{"formula": "Zr2AgAl", "sg": "P4/mmm", "case": "+1.5% uniaxial strain along [110], other dimensions held", "xc": "MS-B86bl", "mean Fermi velocity [10⁵ m/s]": 3.549, "energy relative to the unstrained cell [meV/atom]": 1.947, "uniaxial stress, positive in tension [GPa]": 2.272}
{"formula": "CsCu", "sg": "Pm-3m", "xc": "DFT-r2SCAN", "remark": "doubtful: the gap is so narrow that the bands may be crossed or inverted", "calculated band gap [eV]": 0.09}